Calculated properties

r²SCAN with independent particles and G0W0's gap, at long wavelengths predicts that beta-NaFeO2-type GaLiS<sub>2</sub> (gap: G0W0, wavelength: 589, thickness: 500) has a long-wave refractive index by independent particles of 2.08 and a long-wave birefringence by independent particles of 0.014.

HSE06+D3 predicts that NiTeO<sub>3</sub> (space group R-3) (remark: relaxed again to a c axis 7% shorter than its try's) has a frequency of the strongest Raman line in HSE06 of 800 cm⁻¹, a scattering efficiency of the strongest Raman line above 50 cm⁻¹ in HSE06 of 819.9 10⁻⁹ per cm and steradian, a scattering efficiency of all the Raman lines above 50 cm⁻¹, longitudinal ones aside, in HSE06 of 1388.4 10⁻⁹ per cm and steradian, a share of the strongest Raman line in the spectrum's area, in HSE06 of 59 % and a highest vibration at Γ, without the longitudinal shift, in HSE06 of 800 cm⁻¹.

r²SCAN+rVV10 gives a 1T-GeTe<sub>2</sub>(11-21) slab a surface energy of 0.22 J/m².

DFT (r2SCAN) gives the (112) face of yttrium silver antimonide YAgSb<sub>2</sub> (space group P4/nmm) a work function of 4.51 eV.